Formula & System & Functional & Remark & Core-level Ga 2p binding-energy shift (relative to its element's mean in the defect-free film) [eV] \\
\hline
amorphous InGaZnO4 of low density (4.75 g/cm³) & Ga atom (neighbours O at 1.82, 1.85 and 1.88 Å; H at 1.62 Å; nearest metal Zn at 2.96 Å; 1.62 Å from the defect) at an O vacancy holding two H (charge +2; as one H on metal and a hydroxyl; the missing O was bonded to 2 In, 1 Ga and 1 Zn; nearest metals Zn at 2.0 Å, Ga at 2.1 Å, In at 2.6 Å, In at 2.7 Å and Ga at 3.3 Å) & r2SCAN ΔSCF & not checked against measurements; a learned potential made the glass; without the cell's charged background, about 0.2 eV higher per unit of positive charge & 0.19 \\
glassy Ga2O3 & Ga atom (neighbours O at 1.85, 1.85, 1.87 and 1.87 Å; nearest metal Ga at 2.89 Å), defect-free, quenched sample 1 & r2SCAN ΔSCF & not checked against measurements; a learned potential made the glass & 0.29 \\